crystal  system  method  remark  onset of the O K-edge absorption (where the cross-section reaches 0.25 Mb, with 1 eV broadening, calibrated to ZnO's measured peak, mean over 71 sites) [eV]  onset of the O K-edge absorption (where the cross-section reaches 0.25 Mb, with 1 eV broadening, calibrated to ZnO's measured peak, lowest of 71 sites) [eV]  onset of the O K-edge absorption (where the cross-section reaches 0.25 Mb, with 1 eV broadening, calibrated to ZnO's measured peak, highest of 71 sites) [eV]  scatter (1σ) of the onset of the O K-edge absorption (over 71 sites) [eV]  onset of the O K-edge absorption (where the cross-section reaches 0.25 Mb, with 1 eV broadening, calibrated to ZnO's measured peak, mean over the 5 sites where it's bonded to 2 In and 1 Ga) [eV]
amorphous InGaZnO<sub>4</sub>  O atom (of those within 4 Å) whose 1s level changes most at an O vacancy (charge +2)  r2SCAN with half a core hole  such values missed their lab check; a learned potential made the glass; some sites include a lasting rearrangement of the glass  531.77  530.65  533.13  0.52  531.28